{"formula": "rhombohedral Sn4BiTe5", "sg": "No. 166", "case": "neutral Te-site vacancy (site 1 of 3), relative to the pure elements, supercell of 30 atoms", "xc": "vdW-DF-cx", "remark": "doubtful: it includes the strain energy of another functional's geometry", "formation enthalpy [eV]": 1.7}
{"formula": "rhombohedral Ti2V11", "sg": "No. 166", "case": "neutral vanadium-site vacancy (16-fold site), 52-atom cell, V-rich growth conditions", "xc": "DFT-LDA", "remark": "doubtful: it includes the strain energy of another functional's geometry", "formation enthalpy [eV]": 4.8}
{"formula": "Cd7S4Se2Te", "sg": "R3m", "case": "neutral Se vacancy (site 2 of 2), 42-atom cell, from the pure elements", "xc": "r2SCAN+rVV10", "remark": "doubtful: it includes the strain energy of another functional's geometry", "formation enthalpy [eV]": 3.2}
{"formula": "tetragonal CdHg6ZnSe8", "sg": "No. 111", "case": "neutral Se on the Hg site (site 3 of 3), relative to the pure elements, supercell of 32 atoms", "xc": "r2SCAN+SOC", "remark": "doubtful: it includes the strain energy of another functional's geometry", "formation enthalpy [eV]": 1.9}
{"formula": "tetragonal SrPd2GaSn", "sg": "No. 129", "case": "neutral Pd-site vacancy (4-fold site), relative to the pure elements, supercell of 30 atoms", "xc": "MS0", "remark": "doubtful: it includes the strain energy of another functional's geometry", "formation enthalpy [eV]": 1.3}
{"formula": "Ru3RhPt2", "sg": "P3m1", "case": "neutral Rh vacancy, 54-atom cell, from the pure elements", "xc": "r2SCAN meta-GGA", "formation enthalpy [eV]": 1.8}
{"formula": "HfTi5C3N3", "sg": "P4mm", "case": "neutral N vacancy (site 2 of 3), 48-atom cell, from the pure elements", "xc": "TM", "remark": "doubtful: it includes the strain energy of another functional's geometry", "formation enthalpy [eV]": 2.9}
{"formula": "Ca2Ni3CuSi2", "sg": "P3m1", "case": "neutral N interstitial, 32-atom cell, from the pure elements", "xc": "SevenNet-0 (machine-learned potential)", "formation enthalpy [eV]": -0.2}
{"formula": "hexagonal Hf5Pt3", "sg": "No. 193", "case": "neutral Pt-site vacancy, 32-atom cell, Pt-rich growth conditions", "xc": "HSE06 hybrid DFT", "remark": "doubtful: it includes the strain energy of another functional's geometry", "formation enthalpy [eV]": 4.6}
{"formula": "rhombohedral PtPd3Cu3", "sg": "No. 148", "case": "neutral Pd on the Pt site, relative to the pure elements, supercell of 28 atoms", "xc": "DFT (PBEsol)", "formation enthalpy [eV]": 0.1}
{"formula": "tetragonal Ti2W", "sg": "No. 139", "case": "neutral Ti on the W site, 27-atom cell, Ti-rich growth conditions", "xc": "r2SCAN+rVV10+SOC", "remark": "doubtful: it includes the strain energy of another functional's geometry", "formation enthalpy [eV]": 0.0}
{"formula": "tetragonal RuPtGa2", "sg": "No. 123", "case": "neutral Ga on the Ru site, relative to the pure elements, supercell of 32 atoms", "xc": "r2SCAN meta-GGA", "formation enthalpy [eV]": 2.5}
{"formula": "Zr2TiS6", "sg": "P-3m1", "case": "neutral Zr-on-Ti antisite, 36-atom cell, from the pure elements", "xc": "rVV10", "formation enthalpy [eV]": -1.0}
{"formula": "tetragonal Ni5AlAs", "sg": "No. 123", "case": "neutral Al-site vacancy, relative to the pure elements, supercell of 28 atoms", "xc": "PET-OMat-S (machine-learned potential)", "formation enthalpy [eV]": 3.9}
{"formula": "NbMo2ReS8", "sg": "Imm2", "case": "neutral S interstitial, 24-atom cell, from the pure elements", "xc": "vdW-DF-cx", "remark": "doubtful: it includes the strain energy of another functional's geometry", "formation enthalpy [eV]": 2.2}
{"formula": "Hf2Ru6C", "sg": "Fm-3m", "case": "neutral Hf vacancy, 36-atom cell, from the pure elements", "xc": "r2SCAN meta-GGA", "formation enthalpy [eV]": 6.0}
{"formula": "orthorhombic V2MoSi", "sg": "No. 40", "case": "neutral Si-site vacancy, relative to the pure elements, supercell of 32 atoms", "xc": "SCAN+rVV10", "remark": "doubtful: it includes the strain energy of another functional's geometry", "formation enthalpy [eV]": 5.5}
{"formula": "monoclinic tantalum diarsenide", "sg": "No. 12", "case": "neutral P at an interstitial site, 36-atom cell, As-rich growth conditions", "xc": "r2SCAN+D3(BJ)-ATM", "formation enthalpy [eV]": 4.6}
{"formula": "tetragonal CaNiRuGe2", "sg": "No. 119", "case": "neutral Ni on the Ge site, relative to the pure elements, supercell of 25 atoms", "xc": "DFT (PBEsol)", "formation enthalpy [eV]": 1.7}
{"formula": "monoclinic SiGe5N8", "sg": "No. 6", "case": "neutral Si on the Ge site (site 2 of 5), relative to the pure elements, supercell of 28 atoms", "xc": "PBEsol+D3", "remark": "doubtful: it includes the strain energy of another functional's geometry", "formation enthalpy [eV]": -2.8}
{"formula": "Cs5CuBi2", "sg": "R-3m", "case": "neutral Bi vacancy, 32-atom cell, from the pure elements", "xc": "HSE06 hybrid DFT", "remark": "doubtful: it includes the strain energy of another functional's geometry", "formation enthalpy [eV]": 3.1}
{"formula": "trigonal Sc3Pt2Ag3", "sg": "No. 157", "case": "neutral N at an interstitial site, relative to the pure elements, supercell of 24 atoms", "xc": "r2SCAN meta-GGA", "formation enthalpy [eV]": -0.4}
{"formula": "rhombohedral Mo3S3I", "sg": "No. 148", "case": "neutral I-site vacancy, relative to the pure elements, supercell of 28 atoms", "xc": "vdW-DF-C09", "remark": "doubtful: it includes the strain energy of another functional's geometry", "formation enthalpy [eV]": 3.7}
{"formula": "tetragonal Sc4RuIr3", "sg": "No. 139", "case": "neutral Ru-site vacancy, relative to the pure elements, supercell of 32 atoms", "xc": "PET-MAD-S 1.6 (machine-learned potential)", "formation enthalpy [eV]": 1.1}
{"formula": "tetragonal Ba8Bi5Se", "sg": "No. 82", "case": "neutral He at an interstitial site, relative to the pure elements, supercell of 28 atoms", "xc": "DFT (PBEsol)", "formation enthalpy [eV]": 0.5}
{"formula": "monoclinic Cu2HgSnSe3Te", "sg": "No. 8", "case": "neutral Hg on the Sn site, relative to the pure elements, supercell of 32 atoms", "xc": "optPBE-vdW", "remark": "doubtful: it includes the strain energy of another functional's geometry", "formation enthalpy [eV]": 1.0}
{"formula": "Y2Cr2CSi2", "sg": "C2/m", "case": "neutral Si vacancy, 28-atom cell, from the pure elements", "xc": "r2SCAN meta-GGA", "formation enthalpy [eV]": 3.4}
{"formula": "IrAlF6", "sg": "R-3", "case": "neutral F vacancy, 32-atom cell, from the pure elements", "xc": "r2SCAN meta-GGA", "formation enthalpy [eV]": 4.9}
{"formula": "trigonal Hf3Ti2W3C4", "sg": "No. 156", "case": "neutral C interstitial, relative to the pure elements, supercell of 48 atoms", "xc": "HSE06 hybrid DFT", "remark": "doubtful: it includes the strain energy of another functional's geometry", "formation enthalpy [eV]": -3.0}
{"formula": "trigonal Sr3Ti2SnO9", "sg": "No. 164", "case": "neutral Sn on the Ti site, relative to the pure elements, supercell of 30 atoms", "xc": "PET-OMat-S (machine-learned potential)", "formation enthalpy [eV]": 4.9}
{"formula": "trigonal InBi4Se7", "sg": "No. 164", "case": "neutral Se-site vacancy (site 3 of 4), relative to the pure elements, supercell of 36 atoms", "xc": "r2SCAN+SOC", "remark": "doubtful: it includes the strain energy of another functional's geometry", "formation enthalpy [eV]": 1.4}
{"formula": "elpasolite cesium sodium iron chloride", "case": "neutral Cs interstitial, relative to the pure elements, supercell of 30 atoms", "xc": "r2SCAN meta-GGA", "formation enthalpy [eV]": -0.4}